## (110) tetragonal YZr4Ru5 surface in P4/mmm, 9.2 Å film
r²SCAN results
mean NN distance: 2.721 Å
film thickness (nucleus to nucleus): 7.504 Å
shortest nearest-neighbor distance: 2.620 Å